Calculated properties

Crystal; Symmetry; System; Method; Remark; Result
Al5Si; P-62m; (10-10) surface, 12.7 Å film; LDA; -; surface energy 1.1 J/m²
MgCu2-type BaPt2; -; Cu_{Pt} defect, sublattice concentration 1/16; PET-OMat-S (machine-learned potential); -; substitution energy 1.0 eV
RbLi2F3; I4/mmm; (100)-oriented surface, 5.8 Å thick film; PET-MAD-S 1.6 (machine-learned potential); -; surface energy 0.5 J/m²
BaHf4S8; R-3m; Va_{S} (q = 0) defect (site 1 of 2), 26-atom supercell, elemental reference states; r2SCAN; -; defect formation energy 4.5 eV
CaYPd4Ga2; P-6m2; neutral Ga vacancy, 32-atom cell, from the pure elements; PBEsol; -; defect formation energy 2.5 eV
Sr3La4O9; R3; Va_{O} (q = 0) defect (site 2 of 3), supercell size: 32 atoms; r2SCAN+D4; -; "computed widest gap near the Fermi level 2.140 eV; computed gap between filled and empty levels 0.462 eV"
Ba6CaMg; I4/mmm; (100)-oriented surface, 15.9 Å thick film; r2SCAN; -; computed band gap 0.0 eV
4H-Ag; P63/mmc; Ca substituting for Ag (site 2 of 2), 1 in 36; MACE-MPA-0 (machine-learned potential); -; substitution energy -0.6 eV
monazite-type calcium sulfate; P21/c; Va_{O} (q = 0) defect (site 3 of 4), supercell size: 24 atoms; HSE06; -; "computed widest gap near the Fermi level 6.909 eV; computed gap between filled and empty levels 6.909 eV"
Ba6ZrO8; Fm-3m; -; B3PW91; -; computed band gap 4.5 eV
MgSn2O3; Pmm2; 2D form, number of layers: 1; r2SCAN+D3(BJ); doubtful; electron affinity 1.5 eV
LaCu7O12; Im-3; neutral O interstitial, 40-atom cell; HSE03; -; density of states within about 0.4 eV of the Fermi level 0.255 states/eV per atom